| Crystal | Space group | Case | Theory | E_vac − E_CBM [eV] |
|---|---|---|---|---|
| NiO₂ | P6₃mc, No. 186 | two-dimensional structure, 1 layer | HSE06+D3 | 6.71 |